| crystal | space group | case | functional | remark | result |
|---|---|---|---|---|---|
| isolated slab with 2 metal-atom layers built from bulk P42/nmc Hf0.5Zr0.5O2 in the (110) orientation | - | indexed on a 3.6 × 3.6 × 5.2 Å cell, Hf and Zr in alternate planes, with 2 H2O taken up on each face per 26 Å² cell | HSE06 on r2SCAN+rVV10 geometries | not checked against measurements; the bare film was held to its symmetry; sensitive to the arrangement of H | ΔIP vs. bare film (bulk VBM reference, mean of both surfaces) -2.91 eV |
| SiCl4(ads) → SiCl3(ads) + Cl(ads) on hexagonal MoSi2(10-11) (Si termination) | - | - | rev-vdW-DF2 | not checked against measurements | ΔE of reaction with adsorbates at infinite separation -0.81 eV |
| hawleyite (CdS) | - | nitrogen interstitial (N_i) | DD-RSH-CAM | - | d_NN(N–S) at q = +3 1.45 Å; d_NN(N–S) at q = +1 1.55 Å; d_NN(N–S) at q = 0 1.66 Å |
| α-cristobalite SiO2(101) with 4.9 single silanols per nm² | - | etch step (*O)3SiCl + HF(g) → (*O)2SiClF + *OH (HF breaking the Si-O back bond), 1.63 nm² cell | rev-vdW-DF2//r2SCAN+rVV10 | not checked against measurements | energy of adsorption before reaction (negative = favourable) -0.60 eV; energy of reaction (infinitely separated reactants to product) 0.67 eV; reaction energy from separated reactants to product at the most favorable site found -0.35 eV |
| gas-phase dissociation ZnCl2(PMe3) → ZnCl(PMe3) + Cl | - | - | r2SCAN-D4//ωB97X-D3(BJ) | not checked against measurements | bond dissociation energy at 0 K 4.64 eV |
| AlF adsorbed on Mo(111) | - | - | RPBE//rev-vdW-DF2 | the same calculation in rev-vdW-DF2 missed its lab check | adsorption energy E_ads (negative = bound) -2.71 eV; E_f [reference phases: Al(s), HF(g), H2(g)] -2.65 eV |
| C3H4N2 binding to [Co(H2O)6]²⁺ in water (giving [Co(C3H4N2)(H2O)5]²⁺ + H2O) | - | ligand, in any protonation state: imidazole | ωB97M-V/C-PCM//B3LYP-D4 with no outer waters | the same calculation in ωB97M-V/SMD missed its lab check | log₁₀ K_bind (25 °C) 4.6 |
| Cu2O | Pn-3m | Ba on Cu's site | r2SCAN with HSE06 band edges + a hydrogenic model with r2SCAN's band mass | spin-orbit coupling matters here, and is left out; this method missed its lab check | charge-state transition level (+/0) referenced to the VBM 1.88 eV; charge-state transition level (+/0) under the CBM 0.15 eV |
| Mg-doped monoclinic Hf0.5Zr0.5O2 (P21/c) with Mg on 6.25% of cation sites and charge-compensating vacancies on 3.12% of O sites | - | clamped to the polar phase's (001) plane at -2% biaxial strain, in its own lowest orientation, one quasi-random Hf15Zr15Mg2O62 cell | LDA | not checked against measurements | calculated bandgap energy (counting any defect levels) 3.8 eV |
| rutile TiO2 | P42/mnm | Cr on Ti's site, with the pure elements as reservoirs | r2SCAN with HSE06 band edges | not checked against measurements | E_form (E_F at midgap) 3.47 eV; equilibrium charge state for a mid-gap Fermi level -1 e |
| bare CoSi2(111), ending in a Si-Co-Si trilayer | - | surface Co atom (bonded to 7 Si, and to Cl of the adsorbate; 0.5 Å below the adsorbate-free surface's top heavy atom) beside adsorbed atomic Cl, coverage 0.91 per nm² | RPBE ΔSCF on r2SCAN+rVV10 geometries | its lab check passed, but had no case like this; its calibration, in a metal, may not carry over | Fermi-referenced Co 2p3/2 XPS binding energy calibrated to a single measured peak 778.27 eV |
| (O2)_i in a-InGaZnO4 (3 K/ps quench) | - | mean over sites beside voids | r²SCAN | a learned potential made the glass; not checked against measurements, and a related check on crystals missed | correlation energy U 0.20 eV |
| gas-phase abstraction Rh(acac)(cod) + OH → Rh(cyclo[CH2CH2CHCHCH2CHCHCH])(acac) + H2O | - | acac: acetylacetonate, cod: 1,5-cyclooctadiene | ωB97M-V//ωB97X-D3(BJ) | this method missed its lab check on activation energies | enthalpy barrier at 298 K with respect to the free reactants on the doublet potential energy surface -31.6 kJ mol⁻¹ |
| isolated Ni⁰–Ba⁰ atom pair | - | lowest electronic state found, head-on collision, by centre-of-mass energy | scalar-relativistic CCSD(T) | not checked against measurements | distance of closest approach at 1000 eV 0.636 Å; distance of closest approach at 3000 eV 0.4557 Å |
| an SnS-type monolayer of SnS | - | at +4% strain along the zigzag axis with the other axis held, relaxed from a polar start | r2SCAN+rVV10 | not checked against measurements | Γ-point valence band edge referenced to the upper vacuum level -5.043 eV; conduction band minimum relative to the vacuum above (at 0.79 of the way from Γ to X) -3.098 eV |
| amorphous HfO2 with 6.7 OH/nm² | - | reaction O-H* + MoCl5 → O-MoCl4* + HCl, 1.19 nm² cell, gas at 10 Pa | transition-state theory on ωB97M-V//r2SCAN+rVV10 | r2SCAN+rVV10 missed its lab check on sticking probabilities; includes a rearrangement of the surface; one patch of a glass that a learned potential made; other bonds change too; the saddle may be that of another motion; with estimated vibrations | log10(net TOF / s⁻¹) at 150 °C, without competing reactions 2.1; log10(net TOF / s⁻¹) at 250 °C, without competing reactions 3.8; log10(net TOF / s⁻¹) at 350 °C, without competing reactions 4.1; log10(net TOF / s⁻¹) at 450 °C, without competing reactions 4.1 |
| (311) TB in C54 TiSi2 | - | with a the shortest axis and c the longest | PBEsol + Landauer transport | the same calculation in r2SCAN missed its lab check on pure metals' clean boundaries | Sharvin-corrected specific resistance 1.83 fΩ m²; R̄ 54.8 %; conductance per area from the Landauer formula 0.2995 ×10¹⁵ S/m² |
| arsenic-doped 2H-MoSe2 (P63/mmc) at a doping level of 3.2×10²⁰ atoms/cm³ (1% Se-site substitution) | - | bulk layered crystal, periodic array of neutral dopants, at the undoped r2SCAN+rVV10 lattice, no spin-orbit coupling | TASK on r2SCAN+rVV10 geometries | not checked against measurements | calculated undoped host band gap 1.223 eV |
| tetragonal ZrO2 (P42/nmc) whose cation sites are 3.12% La and 3.12% Gd and whose O sites are 1.56% vacant for charge compensation | - | stress-free, one quasi-random Zr30LaGdO63 cell | r²SCAN | not checked against measurements | shortest lattice parameter of the pseudocubic cell 5.121 Å; second-longest pseudocubic lattice parameter 5.126 Å; maximum pseudocubic lattice parameter 5.238 Å |
| a-InGaZnO (In:Ga:Zn = 4:2:3) with one O atom replaced by N | - | at an O site originally bonded to Zn at 2.08 Å, In at 2.11 Å, In at 2.18 Å, In at 2.21 Å | HISS | a learned potential made the glass; not checked against measurements, and a related check on crystals missed; a single hole may be bound too weakly; one site in one model | charge-state transition level (+/0) under the CBM 1.37 eV; charge-state transition level (0/-) under the CBM 0.96 eV; charge-state transition level (+/0) referenced to the VBM 1.64 eV; charge-state transition level (0/-) referenced to the VBM 2.06 eV |
| a shorted capacitor of polar (Pca21) Hf0.5Zr0.5O2 (001) between Mo(110) electrodes | - | 8 cation planes thick, ordered alloy, bcc Mo strained to fit the film, abrupt single-domain model, polarization counted from cubic fluorite, with 1/2 O removed and 1/2 N added for each outermost cation at its top interface, polarized away from the top interface | RPBE on r2SCAN+rVV10 geometries | not checked against measurements | E_⊥ in the film (normal to the film plane, negative if opposing P) -0.4 MV/cm |
| amorphous In2O3 | - | In atom (bonded to 5 O; to 6 O without the defect; 2.52 Å from the defect) at interstitial H (charge +1; as a hydroxyl; nearest metals In at 2.5 Å, In at 2.6 Å, In at 2.7 Å, In at 2.7 Å and In at 2.7 Å) | r²SCAN | not checked against measurements; a learned potential made the glass; without the cell's charged background, about 0.2 eV higher per unit of positive charge; with the core hole its sign may differ | ΔE_B(In 1s, initial state) with respect to the pristine-film In average 0.30 eV; In 1s binding energy shift without final-state effects, relative to the same atom in the absence of the defect 0.09 eV |
| L12 Al3Zr(111) with a flat, clean surface | - | primitive surface cell | r²SCAN | - | top interlayer relaxation Δd_12 (negative = contraction) 3.9 % |
| polar orthorhombic (Pca21) ZrO2 with Nd on 6.25% of the cation sites and compensating vacancies on 1.56% of the O sites | - | stress-free, one quasi-random Zr30Nd2O63 cell, single domain, axis 1 the long one and 3 along the polarization as counted from fluorite | r²SCAN | not checked against measurements | piezoelectric modulus d33 -2.2 pm/V; piezoelectric modulus d31 -3.5 pm/V; piezoelectric modulus d32 -3.3 pm/V; piezoelectric modulus d15 -4.4 pm/V; piezoelectric modulus d24 8.7 pm/V; substrate-clamped piezoelectric response d33,f along c -4.29 pm/V |